First-principles data

Pt₂Pd₂SiGe (P4mm); PBEsol; volume: 15.2 Å³/atom
SrLaPSe (R3m), point defect Srᵢ⁰, 28-atom host supercell; PBEsol; maximum host-atom displacement: 0.417 Å
K₂Cu₃Ge₅O₁₄ (P-1); PBEsol+DMFT; highest long-lived on-site d-electron moment in the paramagnetic (PM) phase: 0.868 μ_B; largest instantaneous d-electron local moment: 0.942 μ_B
In₃Te (R-3m); PBEsol; D(E) averaged from about 0.2 eV below to about 0.2 eV above EF: 0.394 states/eV per atom; mean magnitude of the group velocity on the Fermi surface: 9.805 10⁵ m/s